1. α-Al<sub>2</sub>O<sub>3</sub>(0001) slab with a fluorinated surface holding 10.2 F per nm², top Al atom (originally bonded to 3 F and 3 O) carrying 2 OH (the surface has 2 F fewer), in a rebuilt form of the surface, 1.37 nm² cell: r2SCAN+rVV10 (remark: the surface has many rebuilt forms, and lower ones may exist) Bader charge of the Al atom 2.61 e, total Bader charge of the ligands -1.70 e, outward displacement of the Al atom 0.05 Å, length of the Al atom's shortest bond to the surface 1.74 Å, number of the Al atom's remaining bonds to the surface 4